Calculated properties

According to r2SCAN meta-GGA, Si on Hf's site next to Si on Hf's site in monoclinic HfO2 (P21/c) (charge +1, C1 symmetry) has a mean Si–O distance (3 O neighbours) at the defect Si with the shorter distance to its nearest O, 96-site cell, 1 k-point of 1.659 Å, an average distance of 4 O neighbors from the defect's Si having the longer nearest-O distance, 96-site supercell with one k-point of 1.744 Å and a total spin moment m$_{spin}$ of 1 Bohr magnetons. According to HSE06 on r²SCAN geometries, an O atom (bonded to 2 In and 1 Zn; 2.67 Å from the defect) at an O vacancy holding two H (charge 0; as two H on metals; the missing O was bonded to 3 In and 1 Zn; nearest metals In at 2.0 Å, Zn at 2.1 Å, In at 2.2 Å, In at 2.3 Å and Zn at 3.6 Å) in amorphous 2:1:2 indium-gallium-zinc oxide (remark: such values missed their lab check; a learned potential made the glass) has a ¹⁷O quadrupole coupling C_Q (eQV_zz/h) of 6.35 MHz. According to HSE06 hybrid DFT, a cadmium–manganese defect pair ($\mathrm{Cd_{Ga}}$–$\mathrm{Mn_{Ga}}$) in GaN (charge 0, spin 3/2, about Cs symmetry, nucleus: Mn with 4 N at 1.79 to 1.94 Å, part of the defect and with the most spin) (remark: not checked against measurements; the sign means little, as η is near 1) has a ⁵⁵Mn NQCC (eQV_zz/h) of 71.9 MHz and an EFG asymmetry parameter η of 0.90. According to r²SCAN on rescaled PBEsol geometries, a free-standing 0.47 nm diameter [111] nanowire of Co (Fm-3m) (10 atoms per repeat) (remark: partly reconstructed from the ideal cut; a lower magnetic state may have been missed; the density wasn't fully converged) has a N(E$_F$) of 0.765 states/(eV atom). At the G0W0@ωB97X-D3(BJ)//ωB97X-D3(BJ) level, gaseous SiClI2 (name: chlorodiiodosilyl radical) (remark: not checked against measurements) shows an E$_B$ of occupied level 13 (numbered from the HOMO, degenerate levels grouped) of 16.4 eV, an E$_B$ of occupied level 14 (numbered from the HOMO, degenerate levels grouped) of 16.9 eV, an E$_B$ of occupied level 15 (numbered from the HOMO, degenerate levels grouped) of 21.5 eV, an E$_B$ of occupied level 16 (numbered from the HOMO, degenerate levels grouped) of 22.1 eV and an E$_B$ of occupied level 17 (numbered from the HOMO, degenerate levels grouped) of 25.8 eV. According to r²SCAN with half a core hole, the O atom (of those within 4 Å) whose 1s level changes most at an O vacancy (charge 0) in amorphous In-Ga-Zn oxide (In:Ga:Zn = 5:1:6) (remark: such values missed their lab check; a learned potential made the glass; some sites may ionize in a larger cell; some sites include a lasting rearrangement of the glass) has an O K-edge XANES onset energy shift with respect to the same atom in the defect-free host, averaged over the 3 sites where the absorber is bonded to 1 Ga and 3 Zn of -0.42 eV, a site-matched ΔE$_0$ of the O K edge onset relative to the pristine host, averaged over 3 sites bonded to 2 In, 1 Ga and 1 Zn of -0.34 eV, an O K-edge XANES onset energy shift with respect to the same atom in the defect-free host, averaged over the 5 sites where the absorber is bonded to 1 In and 3 Zn of -0.16 eV, a shift in the centre of gravity of the O K-edge absorption with respect to the same atom in the absence of the defect, mean across 26 sites of -0.09 eV, a lowest value over 26 sites of the oxygen K-edge X-ray absorption centroid shift, referenced to the same atom without the defect of -0.60 eV and an O K-edge absorption centroid shift relative to the same atom without the defect, maximum over 26 sites of 0.35 eV. At the r2SCAN meta-GGA level, an O atom (bonded to 2 Ga and 1 Zn; 2.45 Å from the defect) at an O vacancy holding one H (charge +1; as H on metal; the missing O was bonded to 2 Ga and 1 Zn; nearest metals Ga at 1.7 Å, Zn at 2.0 Å, Ga at 2.5 Å, Ga at 2.8 Å and Ga at 3.2 Å) in a-Ga-Zn-O (cation ratio Ga:Zn = 5:1) (remark: not checked against measurements; a learned potential made the glass; without the cell's charged background, about 0.2 eV higher per unit of positive charge; with the core hole its sign may differ) shows an initial-state contribution to the O 1s binding energy shift from the average over O atoms in the defect-free film of 0.08 eV and an O 1s binding energy shift in the initial-state approximation, relative to the same atom without the defect of 0.37 eV. According to harmonic transition-state theory on r²SCAN+rVV10//rev-vdW-DF2, the reaction Al(Me-amd)(C2H5)* → Al(C2H5)* + Me-amd* on Al/Cu-terminated η2-CuAl(001) (axes b < c < a) (Me-amd: N,N'-dimethylacetamidinate) (remark: the same calculation in rev-vdW-DF2 missed its lab check on barriers) has a log10 of the forward rate constant in s⁻¹ at 200 °C of 1.4, a log10 of the forward rate constant in s⁻¹ at 300 °C of 3.6, a log10 of the forward rate constant in s⁻¹ at 400 °C of 5.1 and a log10 of the reverse reaction rate per site in s⁻¹ at unit coverages and 300 °C of 7.5. At the PBEsol ΔSCF on r²SCAN geometries level, C on As's site next to interstitial H in zinc-blende AlAs (F-43m) (charge -2, atom: As with 4 Al at 2.44 to 2.74 Å, 3.8 Å from the defect) (remark: such values missed their lab check; one k-point can split like atoms by about 0.3 eV) shows an As 3d binding energy shift with respect to the pristine bulk of -0.83 eV. According to HSE06 on r²SCAN+rVV10 geometries, α-PbO2-type TiO2 with 2 W for Ti and 1 Ti vacancy in 16 formula units (lowest arrangement found, stress-free) (remark: the same calculation in r2SCAN+rVV10 missed its lab check; these methods wrongly put other TiO2 phases below rutile; the α-PbO2-type cell's phonons weren't tested) has a relative phase energy E − E(rutile) of 22.0 meV per formula unit. According to r2SCAN meta-GGA, an extra Co atom in hydrogenated amorphous silicon carbonitride (SiCN:H) with 21% H (charge +3, Fermi level at mid-gap, mean over cells' lowest sites) (remark: not checked against measurements; the glass is a bond-switching model; the guest binds to a flaw of the glass in some cells; the glass settled further in some cells) has a solution energy with respect to elemental bulk Co of 4.47 eV and an incorporation energy relative to an isolated Co atom of -0.15 eV. According to r²SCAN+rVV10, GaN (wurtzite), Li content 4.17% and P content 4.17% of cation sites (stress-free, one quasi-random Ga44Li2P2N48 cell, lowest unconstrained path found for polarization reversal in 48 formula units) has a transition-state volume per cation of 22.89 Å3, a lattice parameter ratio c/a of the transition-state structure of 1.642 and a calculated E$_g$ (at the transition state) of 1.82 eV. According to r²SCAN+rVV10, a Mg monomer on Al(111) (remark: this method missed its lab check on metal adatoms) has an adatom adsorption energy E$_{ads}$ (gas-phase atom as zero, negative if bound) of -1.232 eV. At the HISS level, a scandium vacancy ($\mathrm{V_{Sc}}$) in cubic Sc$_2$O$_3$ (Ia$\bar{3}$) (on the Sc site with 6 O neighbours at a mean 2.12 Å, net spin 0 μB at charge +1 and 1 μB at charge 0) (remark: the spin is unsure; may be a broken-symmetry spin state; this method missed its lab check) shows a donor level (+/0) above E$_v$ of 1.49 eV and a donor level (+/0) below E$_c$ of 5.16 eV. At the LDA on r²SCAN+rVV10 geometries level, a zero-bias junction of FE Hf$_{0.5}$Zr$_{0.5}$O$_2$(001) (Pca2_1) with Ta-terminated TaN(111) on both sides (8 cation planes thick, ordered alloy, rock-salt TaN strained to fit the film, abrupt single-domain model, polarization counted from cubic fluorite, with 1/2 F added for each outermost cation at its top interface, polarized toward the top interface) (remark: not checked against measurements; an electrode reconstructed; an electrode reconstructed in the reference capacitor) shows a top-interface n-type SBH change from its stoichiometric value of -0.87 eV. According to LAK on r²SCAN geometries, an In atom (bonded to 6 O; 3.62 Å from the defect) at interstitial H (charge -1; as a hydroxyl; nearest metals Zn at 2.4 Å, Ga at 2.6 Å, In at 2.7 Å, In at 2.8 Å and Ga at 3.0 Å) in amorphous 2:3:1 indium-gallium-zinc oxide (remark: such values missed their lab check, which had only other elements; a learned potential made the glass; it may ionize in a larger cell; metals trap two of the electrons, and in HSE06 such forms are almost never as stable as charge +1) has a QCC C_Q for In-115 of -239 MHz. According to rev-vdW-DF2, the band of the N-C stretch of CH3 bonded to N (one mode per cell) at the reacting site after the step NMe2* → NMe* + CH3* (earlier: NMe2 is adsorbed alone) on clean Ru(0001) surface (1.0 nm² cell) (remark: such values missed their lab check in r2SCAN+rVV10; the product may have lower forms) has a harmonic vibrational wavenumber ν̃ of 1049 cm-1. At the HSE06 on r²SCAN+rVV10 geometries level, 6-layer WS$_2$ in the AbA/BcB/AbA/BcB/CaC/AbA stacking order (sites lettered from the bottom, anions in capitals) (remark: not checked against measurements) shows a layer-projected weight of the conduction band minimum (CBM) on layer 5 from the bottom of 0.00 % and a layer-projected weight of the conduction band minimum (CBM) on layer 6 from the bottom of 0.00 %. At the optB88-vdW//rev-vdW-DF2 level, the reaction Ni(CO)* → Ni* + CO* on Si-terminated NiSi2(111) precovered with 15.6 Ni per nm² (1.15 nm² cell) (remark: the same calculation in rev-vdW-DF2 missed its lab check on clean surfaces' barriers; the clean surface's value is doubtful) shows a ΔΔE_TS (covered − clean, each vs. gas phase) of 0.13 eV. At the r²SCAN+rVV10 level, a single Pt adatom at a step running parallel to the close-packed rows of Pt(100) (remark: this method missed its lab check on metal adatoms; the program warned about an electronic state) shows an energy change on adsorbing a free atom at the step's foot (negative if bound) of -5.746 eV. At the HSE06-D3(BJ)//r²SCAN+rVV10 level, the reaction H2(g) + Cl* → H* + HCl(g) (exchange with a surface group; the molecule's H atom bonds to the surface group's Cl atom, and the rest of the molecule stays on the surface) at a surface Ga atom on otherwise adsorbate-free GaSb(110) surface (a neighbouring Sb bears H, 1.58 nm² cell) (remark: not checked against measurements) shows an activation energy with respect to the adsorbed reactant of 0.94 eV, an apparent activation energy (TS relative to the separated reactants) of 0.81 eV, a backward barrier from the adsorbed products of 0.23 eV and a max(E$_j$ − E$_i$) over all states i and later states j of the reaction path, including the desorbed state of 1.28 eV. At the G0W0@ωB97X-D3(BJ)//ωB97X-D3(BJ) level, gaseous Y(NMe2)2(OH) (name: bis(dimethylamido)(hydroxo)yttrium) (remark: not checked against measurements) shows an E$_B$ of occupied level 7 (numbered from the HOMO, degenerate levels grouped) of 13.4 eV, an E$_B$ of occupied level 8 (numbered from the HOMO, degenerate levels grouped) of 14.6 eV, an E$_B$ of occupied level 9 (numbered from the HOMO, degenerate levels grouped) of 15.0 eV, an E$_B$ of occupied level 10 (numbered from the HOMO, degenerate levels grouped) of 15.0 eV, an E$_B$ of occupied level 11 (numbered from the HOMO, degenerate levels grouped) of 15.2 eV and an E$_B$ of occupied level 12 (numbered from the HOMO, degenerate levels grouped) of 15.6 eV. At the r²SCAN+rVV10 level, the reaction WF6 → WF5* + F* (dissociative adsorption) on adsorbate-free AlN(10$\bar{1}$0) (0.93 nm² cell) (remark: this method missed its lab check on barriers; a lower path may exist) shows an activation energy with respect to the adsorbed reactant of 0.01 eV and an apparent activation energy (TS relative to the separated reactants) of -4.03 eV. According to optB88-vdW//rev-vdW-DF2, dissociation of adsorbed SiHOCH(CH$_3$)$_2$ into adsorbed CH$_3$CH(CH$_3$)O and SiH on Si/Ti-terminated C54-TiSi$_2$(131) (axis setting a < b < c) (remark: the same calculation in rev-vdW-DF2 missed its lab check) has an activation energy from the adsorbed reactant of 0.10 eV.